Computed values

When Al substituting for As (site 2 of 2) in La6GeAs3S2 (P-1) (1 in 9) is calculated with SG4, the density of states within about 0.4 eV of the Fermi level is 0.394 states/eV per atom.

When neutral aluminum on the yttrium site (AlY) (site 2 of 2) in ordered YSc<sub>1.5</sub>Al<sub>0.5</sub>N<sub>3</sub> (#6) (supercell of 24 atoms) is calculated with hybrid DFT (HSE06), the calculated widest gap near the Fermi level is 1.646 eV and the calculated gap between filled and empty levels is 1.646 eV.

When ScSnTe (#129) is calculated with hybrid DFT (HSE06), the density of states within about 0.2 eV of the Fermi level is 0.350 states/eV per atom.

When a 2D sheet of BiSbSeTe<sub>2</sub> (#160) (2 layers thick) is calculated with rSCAN (remark: doubtful), the electron affinity is 4.36 eV.